At the DD-PBE0 on HSE06 geometries level, an O_i center in monoclinic ZnGaInO4 (P2/m) (Ga and Zn ordered in rows, charge +1, spin 1/2, about Cs symmetry, nucleus: In with 6 O at 2.12 to 2.31 Å, 2.31 Å from the atom with the most spin) (remark: the state is in doubt) shows a NQCC of ¹¹⁵In of 196 MHz and a spin density integrated over the atom's Voronoi cell of -0.001 electrons.
According to PBEsol on HSE06 geometries, Mg on In's site next to a vacancy of In in bixbyite In2O3 (Ia-3) (charge -1, spin 1/2, on the In site with 6 O at a mean 2.18 Å and the In site with 6 O at a mean 2.19 Å, about C1 symmetry, nucleus: In with 6 O at 2.14 to 2.42 Å, 3.28 Å from the atom with the most spin) has a NQCC of ¹¹⁵In of 191 MHz and a spin density integrated over the atom's Voronoi cell of -0.001 electrons.